Computed values

indium zinc oxide (amorphous, 1 In per 5 Zn), Zn atom (bonded to 4 O; 3.89 Å from the defect) at an O vacancy (charge +2; the missing O was bonded to 4 Zn; nearest metals Zn at 2.0 Å, Zn at 2.4 Å, Zn at 2.4 Å, Zn at 2.5 Å and Zn at 3.2 Å) / HSE06 on r2SCAN geometries (remark: such values missed their lab check; a learned potential made the glass; includes a lasting rearrangement of the glass) / ⁶⁷Zn quadrupole coupling constant (C_Q) -21.4 MHz
amorphous In-Ga-Zn oxide (In:Ga:Zn = 1:2:1), Zn atom (bonded to 5 O; 3.59 Å from the defect) at an O vacancy holding two H (charge 0; as two H on metals; the missing O was bonded to 1 In, 2 Ga and 1 Zn; nearest metals Zn at 1.9 Å, Ga at 2.0 Å, In at 2.2 Å, Ga at 3.0 Å and Ga at 3.2 Å) / DFT-r2SCAN (remark: such values missed their lab check; a learned potential made the glass; includes a lasting rearrangement of the glass) / ⁶⁷Zn quadrupole coupling constant (C_Q) -22.9 MHz / EFG tensor asymmetry 0.66
amorphous In-Ga-Zn-O (In:Ga:Zn = 2:1:1), Zn atom (neighbours O at 1.91, 1.92, 1.94 and 2.04 Å; nearest metal Zn at 2.86 Å; 2.08 Å from the defect) at an O vacancy (charge +2; the missing O was bonded to 3 In and 1 Zn; nearest metals Zn at 2.1 Å, In at 2.2 Å, In at 2.8 Å, In at 2.9 Å and Ga at 3.1 Å) / DFT-r2SCAN (remark: such values missed their lab check; a learned potential made the glass; includes a lasting rearrangement of the glass) / ⁶⁷Zn quadrupole coupling constant (C_Q) 26.6 MHz / EFG tensor asymmetry 0.79
indium zinc oxide (amorphous, 1 In per 3 Zn), Zn atom (bonded to 4 O; 3.51 Å from the defect) at an O vacancy holding one H (charge +1; as H on metal; the missing O was bonded to 1 In and 3 Zn; nearest metals Zn at 1.9 Å, In at 2.1 Å, Zn at 2.3 Å, Zn at 2.8 Å and Zn at 3.2 Å) / LAK on r2SCAN geometries (remark: such values missed their lab check; a learned potential made the glass) / ⁶⁷Zn quadrupole coupling constant (C_Q) 18.2 MHz
underdense amorphous InGaZnO$_{4}$ of density 5.53 g/cm³, Zn atom (bonded to 4 O; 2.53 Å from the defect) at an O vacancy (charge +2; the missing O was bonded to 1 In, 2 Ga and 1 Zn; nearest metals In at 2.4 Å, Ga at 2.5 Å, Zn at 2.5 Å, Ga at 2.7 Å and Ga at 3.3 Å) / DFT-r2SCAN (remark: such values missed their lab check; a learned potential made the glass) / ⁶⁷Zn quadrupole coupling constant (C_Q) -33.9 MHz / EFG tensor asymmetry 0.36
amorphous In-Ga-Zn oxide (In:Ga:Zn = 1:3:2), Zn atom (bonded to 5 O; to 4 O without the defect; 2.70 Å from the defect) at interstitial H (charge +1; as a hydroxyl; nearest metals Ga at 2.3 Å, Zn at 2.4 Å, Zn at 2.7 Å, Zn at 2.7 Å and Ga at 3.2 Å) / DFT-r2SCAN (remark: such values missed their lab check; a learned potential made the glass) / ⁶⁷Zn quadrupole coupling constant (C_Q) 14.3 MHz / EFG tensor asymmetry 0.57
amorphous In-Ga-Zn-O (In:Ga:Zn = 4:2:3), Zn atom (bonded to 4 O at 1.92 to 2.08 Å), quenched, defect-free, sample ID 1 / HSE06 on r2SCAN geometries (remark: such values missed their lab check; a learned potential made the glass; the sign means little, as η is near 1) / ⁶⁷Zn quadrupole coupling constant (C_Q) 20.8 MHz
amorphous Ga-Zn oxide (Ga:Zn = 1:2), Zn atom (bonded to 4 O; 3.86 Å from the defect) at an O vacancy holding one H (charge -1; as H on metal; the missing O was bonded to 2 Ga and 1 Zn; nearest metals Ga at 1.6 Å, Ga at 1.7 Å, Zn at 2.1 Å, Zn at 2.6 Å and Zn at 3.5 Å) / HSE06 on r2SCAN geometries (remark: such values missed their lab check; a learned potential made the glass; metals trap two of the electrons, and in HSE06 such forms are almost never as stable as charge +1) / ⁶⁷Zn quadrupole coupling constant (C_Q) 14.0 MHz
amorphous In-Zn oxide (In:Zn = 1:1), Zn atom (bonded to 4 O; 3.31 Å from the defect) at an O vacancy (charge 0; the missing O was bonded to 1 In and 3 Zn; nearest metals In at 1.7 Å, Zn at 1.7 Å, Zn at 1.7 Å, Zn at 2.6 Å and Zn at 3.3 Å) / HSE06 on r2SCAN geometries (remark: such values missed their lab check; a learned potential made the glass) / ⁶⁷Zn quadrupole coupling constant (C_Q) 26.0 MHz
amorphous In-Ga-Zn-O (In:Ga:Zn = 1:3:6), Zn atom (bonded to 4 O; to 5 O without the defect; 2.44 Å from the defect) at interstitial H (charge -1; as a hydroxyl; nearest metals Zn at 2.3 Å, Zn at 2.4 Å, Ga at 2.4 Å, Zn at 2.7 Å and Zn at 2.9 Å) / LAK on r2SCAN geometries (remark: such values missed their lab check; a learned potential made the glass; metals trap two of the electrons, and in HSE06 such forms are almost never as stable as charge +1) / ⁶⁷Zn quadrupole coupling constant (C_Q) -21.3 MHz
amorphous In-Ga-Zn-O (In:Ga:Zn = 3:1:2), Zn atom (bonded to 4 O at 1.94 to 2.12 Å), quenched, defect-free, sample ID 4 / DFT-r2SCAN (remark: such values missed their lab check; a learned potential made the glass) / ⁶⁷Zn quadrupole coupling constant (C_Q) 18.0 MHz / EFG tensor asymmetry 0.78
amorphous In-Ga-Zn-O (In:Ga:Zn = 1:1:4), Zn atom (bonded to 5 O at 1.97 to 2.36 Å), quenched, defect-free, sample ID 4 / LAK on r2SCAN geometries (remark: such values missed their lab check; a learned potential made the glass) / ⁶⁷Zn quadrupole coupling constant (C_Q) 27.3 MHz
indium zinc oxide (amorphous, 1 In per 2 Zn), Zn atom (bonded to 4 O; 2.89 Å from the defect) at an O vacancy (charge 0; the missing O was bonded to 2 In and 2 Zn; nearest metals Zn at 1.7 Å, In at 1.8 Å, In at 2.1 Å, Zn at 2.9 Å and Zn at 3.5 Å) / DFT-r2SCAN (remark: such values missed their lab check; a learned potential made the glass; it may ionize in a larger cell) / ⁶⁷Zn quadrupole coupling constant (C_Q) -28.4 MHz / EFG tensor asymmetry 0.82
gallium zinc oxide (amorphous, 1 Ga per 1 Zn), Zn atom (bonded to 4 O at 1.92 to 2.08 Å), quenched, defect-free, sample ID 1 / r2SCAN with semicore states (remark: such values missed their lab check; a learned potential made the glass) / ⁶⁷Zn quadrupole coupling constant (C_Q) 21.0 MHz
amorphous Ga-Zn oxide (Ga:Zn = 1:5), Zn atom (bonded to 4 O; 3.57 Å from the defect) at an O vacancy (charge +2; the missing O was bonded to 4 Zn; nearest metals Zn at 1.9 Å, Zn at 2.4 Å, Zn at 2.7 Å, Zn at 2.8 Å and Ga at 3.1 Å) / HSE06 on r2SCAN geometries (remark: such values missed their lab check; a learned potential made the glass; includes a lasting rearrangement of the glass) / ⁶⁷Zn quadrupole coupling constant (C_Q) 13.9 MHz
amorphous In-Ga-Zn oxide (In:Ga:Zn = 1:1:2), Zn atom (bonded to 4 O; 3.69 Å from the defect) at interstitial H (charge -1; as a hydroxyl; nearest metals Zn at 2.3 Å, Zn at 2.4 Å, In at 2.5 Å, Zn at 2.8 Å and Zn at 3.1 Å) / HSE06 on r2SCAN geometries (remark: such values missed their lab check; a learned potential made the glass; metals trap two of the electrons, and in HSE06 such forms are almost never as stable as charge +1) / ⁶⁷Zn quadrupole coupling constant (C_Q) 13.9 MHz